{"formula": "zinc-blende CdS", "sg": "F-43m", "case": "Bi on S's site", "xc": "DD-RSH-CAM", "remark": "this method missed its lab check on levels", "zero-phonon energy for hole capture at a centre of charge -1 [eV]": 1.89, "dFC (hole capture, initial charge state -1) [eV]": 0.39, "mean phonon energy of the q → q + 1 hole-capture transition with q = -1 [meV]": 22, "Huang–Rhys factor (lower bound) for hole capture in the -1 charge state": 17.7, "classical hole capture barrier from the configuration coordinate diagram (initial charge -1) [eV]": 1.46, "luminescence peak if a centre of charge -1 captures a hole radiatively [eV]": 1.51}
{"formula": "rhombohedral perovskite LaAlO3", "case": "substitutional niobium impurity at the aluminum site", "xc": "r2SCAN with HSE06 band edges", "zero-phonon energy for hole capture at a centre of charge +1 [eV]": 4.02, "dFC (hole capture, initial charge state +1) [eV]": 0.95, "mean phonon energy of the q → q + 1 hole-capture transition with q = +1 [meV]": 83, "Huang–Rhys factor (lower bound) for hole capture in the +1 charge state": 11.5, "classical hole capture barrier from the configuration coordinate diagram (initial charge +1) [eV]": 2.48, "emission linewidth at 300 K for hole capture by the +1 charge state [eV]": 0.69}
{"formula": "monoclinic ordered In0.125Al0.875N", "sg": "No. 8", "case": "substitutional strontium impurity at the aluminum site, an ordered alloy, on the 2a site with 4 N neighbours at a mean 1.91 Å", "xc": "HSE06", "remark": "not checked against measurements", "ZPL (e⁻ capture at q = 0) [eV]": 3.45, "Franck-Condon shift dFC for capture of an electron by a center of charge 0 [eV]": 0.73, "average phonon energy ⟨ħω⟩ for electron trapping at a defect of charge 0 [meV]": 67, "lower limit of the Huang-Rhys parameter for electron capture at q = 0": 10.9, "configuration-coordinate crossing-point barrier for electron capture by the 0 charge state [eV]": 2.55, "emission peak energy for radiative electron capture in charge state 0 [eV]": 2.72}
{"formula": "cubic ordered Ga0.25Al0.75P", "sg": "No. 215", "case": "magnesium in an interstitial position, an ordered alloy", "xc": "r2SCAN with HSE06 band edges", "remark": "a lower state may be missing", "zero-phonon energy for hole capture at a centre of charge 0 [eV]": 1.58, "dFC (hole capture, initial charge state 0) [eV]": 0.72, "emission linewidth at 300 K for hole capture by the 0 charge state [eV]": 0.47}
{"formula": "cubic ordered Mg0.25Zn0.75Se", "sg": "No. 215", "case": "cobalt in an interstitial position, an ordered alloy", "xc": "r2SCAN with HSE06 band edges", "remark": "a lower state may be missing", "ZPL (e⁻ capture at q = +2) [eV]": 1.95, "Franck-Condon shift dFC for capture of an electron by a center of charge +2 [eV]": 0.50, "PL band width W(300 K) for electron capture by the +2 state [eV]": 0.39}
{"formula": "cubic perovskite SrTiO3", "case": "substitutional rhenium impurity at the titanium site", "xc": "r2SCAN with HSE06 band edges", "remark": "a charge may not be stable", "zero-phonon energy for hole capture at a centre of charge +2 [eV]": 2.08, "dFC (hole capture, initial charge state +2) [eV]": 0.82, "mean phonon energy of the q → q + 1 hole-capture transition with q = +2 [meV]": 84, "Huang–Rhys factor (lower bound) for hole capture in the +2 charge state": 9.7, "classical hole capture barrier from the configuration coordinate diagram (initial charge +2) [eV]": 0.48, "emission linewidth at 300 K for hole capture by the +2 charge state [eV]": 0.64}
{"formula": "orthorhombic Si2CN4", "sg": "No. 41", "case": "titanium in an interstitial position", "xc": "r2SCAN with HSE06 band edges", "remark": "a lower state may be missing", "ZPL (e⁻ capture at q = +1) [eV]": 3.09, "Franck-Condon shift dFC for capture of an electron by a center of charge +1 [eV]": 1.72, "average phonon energy ⟨ħω⟩ for electron trapping at a defect of charge +1 [meV]": 52, "lower limit of the Huang-Rhys parameter for electron capture at q = +1": 33.2, "configuration-coordinate crossing-point barrier for electron capture by the +1 charge state [eV]": 0.27, "PL band width W(300 K) for electron capture by the +1 state [eV]": 0.81}
{"formula": "stibnite Sb2S3", "sg": "No. 62", "case": "substitutional carbon impurity at the antimony site, on the 4c site with 5 S neighbours at a mean 2.70 Å", "xc": "r2SCAN+rVV10 with HSE06 band edges", "remark": "this method missed its lab check on levels", "zero-phonon energy for hole capture at a centre of charge -1 [eV]": 1.56, "dFC (hole capture, initial charge state -1) [eV]": 0.29, "mean phonon energy of the q → q + 1 hole-capture transition with q = -1 [meV]": 40, "Huang–Rhys factor (lower bound) for hole capture in the -1 charge state": 7.2, "classical hole capture barrier from the configuration coordinate diagram (initial charge -1) [eV]": 1.41, "emission linewidth at 300 K for hole capture by the -1 charge state [eV]": 0.31}
{"formula": "cubic ZnS", "case": "substitutional antimony impurity at the zinc site", "xc": "r2SCAN with HSE06 band edges", "zero-phonon energy for hole capture at a centre of charge 0 [eV]": 2.20, "dFC (hole capture, initial charge state 0) [eV]": 0.61, "mean phonon energy of the q → q + 1 hole-capture transition with q = 0 [meV]": 23, "Huang–Rhys factor (lower bound) for hole capture in the 0 charge state": 26.4, "classical hole capture barrier from the configuration coordinate diagram (initial charge 0) [eV]": 1.05, "emission linewidth at 300 K for hole capture by the 0 charge state [eV]": 0.43}
{"formula": "tetragonal ordered Mg0.5Zn0.5Se", "sg": "No. 115", "case": "substitutional carbon impurity at the zinc site, an ordered alloy", "xc": "HSE06", "zero-phonon energy for hole capture at a centre of charge 0 [eV]": 1.76, "dFC (hole capture, initial charge state 0) [eV]": 0.81, "mean phonon energy of the q → q + 1 hole-capture transition with q = 0 [meV]": 20, "Huang–Rhys factor (lower bound) for hole capture in the 0 charge state": 39.6, "classical hole capture barrier from the configuration coordinate diagram (initial charge 0) [eV]": 0.28, "luminescence peak if a centre of charge 0 captures a hole radiatively [eV]": 0.95}
{"formula": "MgAl2O4 spinel", "sg": "Fd-3m", "case": "vanadium (V, which isn't a vacancy) on Al's site", "xc": "DD-RSH-CAM", "remark": "this method missed its lab check on levels", "ZPL (e⁻ capture at q = +1) [eV]": 5.78, "Franck-Condon shift dFC for capture of an electron by a center of charge +1 [eV]": 1.31, "average phonon energy ⟨ħω⟩ for electron trapping at a defect of charge +1 [meV]": 92, "lower limit of the Huang-Rhys parameter for electron capture at q = +1": 14.3, "configuration-coordinate crossing-point barrier for electron capture by the +1 charge state [eV]": 3.80, "emission peak energy for radiative electron capture in charge state +1 [eV]": 4.47}
{"formula": "cubic ordered Mg0.125Zn0.875Se", "sg": "No. 216", "case": "substitutional carbon impurity at the zinc site, an ordered alloy, on the 24g site with 4 Se neighbours at a mean 2.46 Å", "xc": "DD-RSH-CAM", "zero-phonon energy for hole capture at a centre of charge 0 [eV]": 1.88, "dFC (hole capture, initial charge state 0) [eV]": 0.76, "mean phonon energy of the q → q + 1 hole-capture transition with q = 0 [meV]": 22, "Huang–Rhys factor (lower bound) for hole capture in the 0 charge state": 35.0, "classical hole capture barrier from the configuration coordinate diagram (initial charge 0) [eV]": 0.42, "luminescence peak if a centre of charge 0 captures a hole radiatively [eV]": 1.12}
{"formula": "Al7BN8", "sg": "Cm", "case": "interstitial Pd, an ordered alloy", "xc": "HSE06", "remark": "a lower state may be missing; this method missed its lab check on levels", "ZPL (e⁻ capture at q = +1) [eV]": 3.56, "Franck-Condon shift dFC for capture of an electron by a center of charge +1 [eV]": 0.77, "average phonon energy ⟨ħω⟩ for electron trapping at a defect of charge +1 [meV]": 89, "lower limit of the Huang-Rhys parameter for electron capture at q = +1": 8.7, "configuration-coordinate crossing-point barrier for electron capture by the +1 charge state [eV]": 2.50, "emission peak energy for radiative electron capture in charge state +1 [eV]": 2.78}
{"formula": "rutile GeO2", "case": "gold in an interstitial position", "xc": "DD-RSH-CAM", "remark": "a lower state may be missing; this method missed its lab check on levels", "ZPL (e⁻ capture at q = +3) [eV]": 3.19, "Franck-Condon shift dFC for capture of an electron by a center of charge +3 [eV]": 1.80, "average phonon energy ⟨ħω⟩ for electron trapping at a defect of charge +3 [meV]": 69, "lower limit of the Huang-Rhys parameter for electron capture at q = +3": 25.9, "configuration-coordinate crossing-point barrier for electron capture by the +3 charge state [eV]": 0.27, "emission peak energy for radiative electron capture in charge state +3 [eV]": 1.38}
{"formula": "ScAl7N8", "sg": "Cm", "case": "Ce on Al's site, an ordered alloy, on the 2a site with 4 N neighbours at a mean 1.91 Å", "xc": "HSE06", "remark": "not checked against measurements", "ZPL (e⁻ capture at q = +1) [eV]": 2.85, "Franck-Condon shift dFC for capture of an electron by a center of charge +1 [eV]": 0.70, "average phonon energy ⟨ħω⟩ for electron trapping at a defect of charge +1 [meV]": 81, "lower limit of the Huang-Rhys parameter for electron capture at q = +1": 8.7, "configuration-coordinate crossing-point barrier for electron capture by the +1 charge state [eV]": 1.64, "emission peak energy for radiative electron capture in charge state +1 [eV]": 2.15}
{"formula": "YAG (Y3Al5O12)", "sg": "No. 230", "case": "substitutional lithium impurity at the yttrium site", "xc": "DD-RSH-CAM", "ZPL (e⁻ capture at q = -1) [eV]": 5.05, "Franck-Condon shift dFC for capture of an electron by a center of charge -1 [eV]": 1.56, "average phonon energy ⟨ħω⟩ for electron trapping at a defect of charge -1 [meV]": 69, "lower limit of the Huang-Rhys parameter for electron capture at q = -1": 22.6, "configuration-coordinate crossing-point barrier for electron capture by the -1 charge state [eV]": 1.95, "emission peak energy for radiative electron capture in charge state -1 [eV]": 3.49}
{"formula": "hexagonal MoTe2", "case": "tantalum in an interstitial position", "xc": "DD-RSH-CAM", "remark": "a lower state may be missing; not converged with the cell's size; this method missed its lab check on levels", "zero-phonon energy for hole capture at a centre of charge -1 [eV]": 0.69, "dFC (hole capture, initial charge state -1) [eV]": 0.06, "luminescence peak if a centre of charge -1 captures a hole radiatively [eV]": 0.63, "emission linewidth at 300 K for hole capture by the -1 charge state [eV]": 0.13}
{"formula": "trigonal Te", "sg": "No. 152", "case": "substitutional carbon dopant", "xc": "HSE06", "remark": "an unsure finite-size correction; a charge may not be stable; this method missed its lab check on levels", "zero-phonon energy for hole capture at a centre of charge -2 [eV]": 0.36}
{"formula": "orthorhombic ordered Mg0.5Zn0.5O", "sg": "No. 26", "case": "substitutional lead impurity at the zinc site, an ordered alloy", "xc": "DD-RSH-CAM", "ZPL (e⁻ capture at q = +2) [eV]": 2.91, "Franck-Condon shift dFC for capture of an electron by a center of charge +2 [eV]": 1.11, "average phonon energy ⟨ħω⟩ for electron trapping at a defect of charge +2 [meV]": 71, "lower limit of the Huang-Rhys parameter for electron capture at q = +2": 15.6, "configuration-coordinate crossing-point barrier for electron capture by the +2 charge state [eV]": 0.73, "emission peak energy for radiative electron capture in charge state +2 [eV]": 1.80}
{"formula": "ordered inverse spinel Zn2SnO4", "sg": "No. 91", "case": "substitutional iridium impurity at the zinc site, on the 4a site with 6 O neighbours at a mean 2.13 Å", "xc": "HSE06", "ZPL (e⁻ capture at q = +2) [eV]": 1.86, "Franck-Condon shift dFC for capture of an electron by a center of charge +2 [eV]": 0.78, "average phonon energy ⟨ħω⟩ for electron trapping at a defect of charge +2 [meV]": 69, "lower limit of the Huang-Rhys parameter for electron capture at q = +2": 11.3, "configuration-coordinate crossing-point barrier for electron capture by the +2 charge state [eV]": 0.37, "emission peak energy for radiative electron capture in charge state +2 [eV]": 1.07}
{"formula": "B-Nb2O5", "sg": "C2/c", "case": "interstitial Ni", "xc": "r2SCAN with HSE06 band edges", "remark": "a lower state may be missing; a charge may not be stable", "ZPL (e⁻ capture at q = +3) [eV]": 2.54, "Franck-Condon shift dFC for capture of an electron by a center of charge +3 [eV]": 0.94, "average phonon energy ⟨ħω⟩ for electron trapping at a defect of charge +3 [meV]": 72, "lower limit of the Huang-Rhys parameter for electron capture at q = +3": 13.0, "configuration-coordinate crossing-point barrier for electron capture by the +3 charge state [eV]": 0.69, "PL band width W(300 K) for electron capture by the +3 state [eV]": 0.65}
{"formula": "cubic BN", "sg": "No. 216", "case": "substitutional scandium impurity at the boron site", "xc": "DD-RSH-CAM", "ZPL (e⁻ capture at q = +1) [eV]": 6.33, "Franck-Condon shift dFC for capture of an electron by a center of charge +1 [eV]": 0.73, "average phonon energy ⟨ħω⟩ for electron trapping at a defect of charge +1 [meV]": 123, "lower limit of the Huang-Rhys parameter for electron capture at q = +1": 5.9, "configuration-coordinate crossing-point barrier for electron capture by the +1 charge state [eV]": 10.74, "emission peak energy for radiative electron capture in charge state +1 [eV]": 5.60}
{"formula": "Aurivillius-phase SrBi2Ta2O9", "sg": "Cmc21", "case": "interstitial Mn", "xc": "r2SCAN with HSE06 band edges", "remark": "a lower state may be missing", "ZPL (e⁻ capture at q = +4) [eV]": 2.05, "Franck-Condon shift dFC for capture of an electron by a center of charge +4 [eV]": 0.94, "average phonon energy ⟨ħω⟩ for electron trapping at a defect of charge +4 [meV]": 77, "configuration-coordinate crossing-point barrier for electron capture by the +4 charge state [eV]": 0.33, "PL band width W(300 K) for electron capture by the +4 state [eV]": 0.67}
{"formula": "zinc blende GaP", "case": "substitutional potassium impurity at the gallium site", "xc": "r2SCAN with HSE06 band edges", "zero-phonon energy for hole capture at a centre of charge -2 [eV]": 1.30, "dFC (hole capture, initial charge state -2) [eV]": 0.35, "mean phonon energy of the q → q + 1 hole-capture transition with q = -2 [meV]": 23, "Huang–Rhys factor (lower bound) for hole capture in the -2 charge state": 15.3, "classical hole capture barrier from the configuration coordinate diagram (initial charge -2) [eV]": 0.65, "emission linewidth at 300 K for hole capture by the -2 charge state [eV]": 0.33}
{"formula": "tetragonal ordered Ga0.5Al0.5Sb", "sg": "No. 115", "case": "substitutional phosphorus impurity at the gallium site, an ordered alloy", "xc": "DD-RSH-CAM", "zero-phonon energy for hole capture at a centre of charge 0 [eV]": 0.58, "dFC (hole capture, initial charge state 0) [eV]": 0.09, "luminescence peak if a centre of charge 0 captures a hole radiatively [eV]": 0.49, "emission linewidth at 300 K for hole capture by the 0 charge state [eV]": 0.16}
{"formula": "orthorhombic Ta3N5", "case": "substitutional vanadium impurity at the tantalum site, on the 8f site with 6 N neighbours at a mean 2.09 Å", "xc": "r2SCAN with HSE06 band edges", "remark": "this method missed its lab check on levels", "ZPL (e⁻ capture at q = +4) [eV]": 1.34, "Franck-Condon shift dFC for capture of an electron by a center of charge +4 [eV]": 0.59, "average phonon energy ⟨ħω⟩ for electron trapping at a defect of charge +4 [meV]": 60, "configuration-coordinate crossing-point barrier for electron capture by the +4 charge state [eV]": 0.24, "PL band width W(300 K) for electron capture by the +4 state [eV]": 0.49}
{"formula": "InAl3P4", "sg": "P-43m", "case": "Re on In's site, an ordered alloy", "xc": "HSE06", "ZPL (e⁻ capture at q = +1) [eV]": 1.53, "Franck-Condon shift dFC for capture of an electron by a center of charge +1 [eV]": 0.12, "emission peak energy for radiative electron capture in charge state +1 [eV]": 1.42, "PL band width W(300 K) for electron capture by the +1 state [eV]": 0.18}
{"formula": "bixbyite Dy2O3", "case": "substitutional palladium impurity at the dysprosium site, on the 8a site with 6 O neighbours at a mean 2.28 Å", "xc": "DD-RSH-CAM", "remark": "a charge may not be stable", "ZPL (e⁻ capture at q = 0) [eV]": 3.65, "Franck-Condon shift dFC for capture of an electron by a center of charge 0 [eV]": 1.62, "average phonon energy ⟨ħω⟩ for electron trapping at a defect of charge 0 [meV]": 66, "lower limit of the Huang-Rhys parameter for electron capture at q = 0": 24.7, "configuration-coordinate crossing-point barrier for electron capture by the 0 charge state [eV]": 0.63, "emission peak energy for radiative electron capture in charge state 0 [eV]": 2.03}
{"formula": "alpha-GeSe", "sg": "No. 62", "case": "palladium in an interstitial position", "xc": "r2SCAN+rVV10 with HSE06 band edges", "remark": "a lower state may be missing; a charge may not be stable", "ZPL (e⁻ capture at q = +1) [eV]": 1.02}
{"formula": "monoclinic YAl3N4", "sg": "No. 8", "case": "substitutional cadmium impurity at the yttrium site, an ordered alloy", "xc": "HSE06", "remark": "not checked against measurements", "ZPL (e⁻ capture at q = 0) [eV]": 2.75, "Franck-Condon shift dFC for capture of an electron by a center of charge 0 [eV]": 0.60, "average phonon energy ⟨ħω⟩ for electron trapping at a defect of charge 0 [meV]": 69, "lower limit of the Huang-Rhys parameter for electron capture at q = 0": 8.7, "configuration-coordinate crossing-point barrier for electron capture by the 0 charge state [eV]": 1.92, "emission peak energy for radiative electron capture in charge state 0 [eV]": 2.15}
{"formula": "zircon-type HfSiO4", "case": "nitrogen in an interstitial position", "xc": "DD-RSH-CAM", "remark": "a lower state may be missing; this method missed its lab check on levels", "ZPL (e⁻ capture at q = 0) [eV]": 4.56, "Franck-Condon shift dFC for capture of an electron by a center of charge 0 [eV]": 1.79, "average phonon energy ⟨ħω⟩ for electron trapping at a defect of charge 0 [meV]": 87, "lower limit of the Huang-Rhys parameter for electron capture at q = 0": 20.6, "configuration-coordinate crossing-point barrier for electron capture by the 0 charge state [eV]": 1.07, "emission peak energy for radiative electron capture in charge state 0 [eV]": 2.77}
{"formula": "rhombohedral BaTiO3", "case": "substitutional gold impurity at the barium site", "xc": "r2SCAN with HSE06 band edges", "remark": "this method missed its lab check on levels", "zero-phonon energy for hole capture at a centre of charge 0 [eV]": 2.37, "dFC (hole capture, initial charge state 0) [eV]": 1.36, "classical hole capture barrier from the configuration coordinate diagram (initial charge 0) [eV]": 0.19}